First-principles data

1. GaMe3 adsorbed on bare monoclinic HfO2(001), intact molecule, surface coverage 0.95 nm^-2: r²SCAN+rVV10 (remark: not checked against measurements; the surface is metastable, as it has a lower form) E_slab+ads − E_slab − E_ads,free -1.67 eV
2. bare RuAl(110), Ga atom (in CH3Ga; bonded to C, and to 2 Ru of the surface) of reacted GaMe3 (split into CH3Ga (on Ru), CH3 (on Ru) and CH3 (on Al and Ru)), coverage 1.00 per nm²: RPBE ΔSCF on r²SCAN+rVV10 geometries (remark: its lab check passed, but had no case like this; its calibration, in a metal, may not carry over; other products may be lower) Ga 2p3/2 BE (vs. EF, one-point calibration to experiment) 1116.16 eV